DFT results

Li3DyP2 (P-3m1) by Boltzmann equation in r²SCAN → proportion of κ_L due to wave-like phonon tunnelling at room temperature (Boltzmann equation, r2SCAN) 6.69 %, ratio of maximum to minimum directional lattice thermal conductivity at room temperature from the Boltzmann transport equation with the r2SCAN functional 1.28, minimum over directions of the lattice thermal conductivity κ_l at room temperature from r2SCAN Boltzmann transport 3.58 W/m-K, average phonon broadening relative to mode frequency at room temperature from the BTE with the r2SCAN functional 2.47 %, average lattice thermal conductivity at room temperature (r2SCAN) 4.25 W/m-K